Simulation summary

Li2Ni3O8Sb in R-3m, +4.5% (0001) biaxial strain, out-of-plane dimension fixed by PBEsol => DOS within ~0.4 eV of E_F 0.411 states/eV per atom, spin polarization near E_F 86.35 %, highest spin magnetic moment among all atomic sites 0.741 μ_B, E_strain 32.24 meV atom⁻¹, mean in-plane stress σ_∥ (positive = tensile) 10.87 GPa
Ti8CN3 in C222 by LDA => DOS within ~0.4 eV of E_F 0.504 states/eV per atom
TaSiCSn in P3m1 by PBEsol => DOS within ~0.4 eV of E_F 0.670 states/eV per atom
Ge2MoSi6W3 in C2/m by PBEsol => DOS within ~0.4 eV of E_F 0.169 states/eV per atom
MoN2V in P3m1, ordering with P3m1 symmetry, 12% of pairs unlike by r2SCAN => DOS within ~0.4 eV of E_F 0.378 states/eV per atom
IrO4Ru in P21/c, -4.5% (001) biaxial strain, out-of-plane dimension fixed by r2SCAN => DOS within ~0.4 eV of E_F 0.492 states/eV per atom, E_strain 99.95 meV atom⁻¹, mean in-plane stress σ_∥ (positive = tensile) -40.19 GPa
ordered Pt2Ge0.5Si0.5 in P-6 by PBEsol => DOS within ~0.4 eV of E_F 0.200 states/eV per atom
Hf2ZrTaO8 in Amm2 by r2SCAN (remark: doubtful) => DOS within ~0.4 eV of E_F 0.321 states/eV per atom
C12LiZn in P6/mmm by LDA => DOS within ~0.4 eV of E_F 0.136 states/eV per atom
CuO4Rh2 in Fd-3m by PBE (remark: doubtful: the average over energy may be far from the value at the Fermi level itself, and can even change the other way) => DOS within ~0.4 eV of E_F 0.602 states/eV per atom, spin polarization near E_F -46.94 %
W2MoReTe8 in Pm, -0.8% uniaxial strain along [100] by PBE+D3(BJ) => DOS within ~0.4 eV of E_F 0.359 states/eV per atom, E_strain 0.741 meV atom⁻¹, σ_uniaxial (tensile > 0) -1.128 GPa
Co2Si2TiV in P21/m, (001)-plane biaxial strain: +2% by LDA (remark: doubtful: the average over energy may be far from the value at the Fermi level itself, and can even change the other way) => DOS within ~0.4 eV of E_F 0.765 states/eV per atom